Computed values

| Compound | Symmetry | Method | Remark | Electron effective mass [m_e] |
|---|---|---|---|---|
| trigonal LiSScSe | P3m1 | PBEsol | - | 0.98 |
| Cs6Au4BrCl | I4/mmm | PBEsol | doubtful | 0.31 |
| monoclinic As3PS6 | Pm | r2SCAN+D3(BJ) | - | 0.30 |
| Ag2TlPO4 | I-42m | PBEsol | - | 0.51 |